DFT results

the reaction H$_{2}$O + Si(OH)$_{3}$(SiH$_{2}$OH) → SiH$_{3}$(OH) + Si(OH)$_{4}$ in aqueous solution (purely implicit solvation in pure water, undissociated molecules at 1 M) was studied in LC-ωPBE-D3(BJ)/SMD//B3LYP-D4 (remark: checked against only a few measurements), where its change in Gibbs energy on reaction at 25 °C equals -124.7 kJ mol⁻¹. the reaction CH$_{3}$C(O)OOH + Ge(OH)$_{3}$(SiH$_{3}$) → CH$_{3}$COOH + Ge(OH)$_{3}$(OSiH$_{3}$) in aqueous solution (purely implicit solvation in pure water, undissociated molecules at 1 M) was studied in DLPNO-CCSD(T)/CBS//B3LYP-D4 plus ωB97M-V/SMD solvation (remark: checked against only a few measurements), where its change in Gibbs energy on reaction at 25 °C equals -455.0 kJ mol⁻¹. Within PBE0-D3(BJ)/SMD//B3LYP-D4, the formation of SiF$_{2}$(NH$_{2}$)(OP(O)(OH)$_{2}$) and SiH$_{3}$(NH$_{2}$) from SiF$_{2}$(NH$_{2}$)(NHSiH$_{3}$) and H$_{3}$PO$_{4}$ in water (purely implicit solvation in pure water, undissociated molecules at 1 M) (remark: checked against only a few measurements) is found to have a change in Gibbs energy on reaction at 25 °C of -17.1 kJ mol⁻¹. HF + Zn(OH)(OIn(OH)$_{2}$(H$_{2}$O))(H$_{2}$O)$_{2}$ = InF(OH)$_{2}$(H$_{2}$O) + Zn(OH)$_{2}$(H$_{2}$O)$_{2}$ (aqueous, left to right) (purely implicit solvation in pure water, undissociated molecules at 1 M) was studied in DLPNO-CCSD(T)/CBS//B3LYP-D4 plus ωB97M-V/SMD solvation (remark: checked against only a few measurements; the continuum hydrates HF too weakly), where its change in Gibbs energy on reaction at 25 °C equals 15.1 kJ mol⁻¹.